We ran ωB97X-D3(BJ) on gaseous ScCl3(PMe3)⁻ (doublet, anion of: trichloro(trimethylphosphine)scandium) and found that its ZPE correction is 3.209 eV.
When gaseous ScPhCl2⁻ (doublet, rearranged, anion of: dichloro(phenyl)scandium) is calculated with ωB97X-D3(BJ), the ZPE correction is 2.490 eV.
We ran ωB97X-D3(BJ) on gaseous Rh(iPr-amd)(C2H4) (name: (N,N'-diisopropylacetamidinato)(ethylene)rhodium) and found that its ZPE correction is 8.167 eV.
When gaseous SbMe2(tBu) (name: (tert-butyl)dimethylantimony) is calculated with ωB97X-D3(BJ), the ZPE correction is 5.307 eV.
We ran ωB97X-D3(BJ) on gaseous Cu(thd)2 (name: bis(2,2,6,6-tetramethyl-3,5-heptanedionato)copper) and found that its ZPE correction is 15.498 eV.
When gaseous Pt(CO)3(CNMe)⁺ (doublet, cation of: tricarbonyl(methyl isocyanide)platinum) is calculated with ωB97X-D3(BJ), the ZPE correction is 1.943 eV.
When gaseous Zn(allyl)2⁻ (doublet, anion of: bis(allyl)zinc) is calculated with ωB97X-D3(BJ), the ZPE correction is 3.728 eV.
When gaseous Y(NH2)(NEtMe)2⁻ (doublet, anion of: amidobis(ethylmethylamido)yttrium) is calculated with ωB97X-D3(BJ), the ZPE correction is 6.555 eV.